Calculated properties

Crystal	Symmetry	Method	Result
(11-1)-oriented beryllium diphosphide surface	C2/c	r²SCAN	r2SCAN E_ads(H2, molecular) -0.18 eV
(150)-oriented Zr3CBi surface	Cmcm	r2SCAN+rVV10	surface energy 1.7 J m-2